MgZnO₂ in space group Pmc2₁ with 3.12% Mo substitution on the Mg sublattice, 6.6×10²⁰ cm⁻³ (ordered alloy, periodic array of neutral dopants, at the undoped r2SCAN lattice, site symmetry 1, no spin-orbit coupling) was studied in TASK on r2SCAN geometries (remark: not checked against measurements; another form is close in energy, and other methods may prefer it; dopant states pin the Fermi level, so the carrier count is an estimate), where its theoretical mean position of the second-lowest majority-spin Mo d level in the band gap above the VBM equals 2.49 eV, its theoretical bottom of the second-lowest majority-spin Mo d level in the gap (above the valence band edge) equals 2.49 eV, its theoretical top of the second-lowest majority-spin Mo d level in the gap (above the valence band edge) equals 2.49 eV, its fractional occupation of the second-lowest majority-channel Mo d level in the gap equals 100 % and its share on Mo of the second-lowest majority-spin Mo d level in the gap equals 77 %.